Within r²SCAN, Znᵢ in cubic BAs in F4̄3m, no. 216 (charge +2) is found to have a d_Zn–B (4 nearest B) of 2.15 Å, a spring constant along the Zn–B axis for each of the 4 nearest B atoms of 4.9 eV/Å², a d_Zn–As (6 nearest As) of 2.52 Å and a spring constant along the Zn–As axis for each of the 6 nearest As atoms of 4.8 eV/Å².